Calculated properties

Na2HfZr3N6 [Cm] by DFT (PBEsol) -> average ε_∞ 8.088, long-wavelength index of refraction (isotropic average) 2.844
Cd3BeSeTe3 [R3m] by HSE06 hybrid DFT -> volume 30.4 Å^3/atom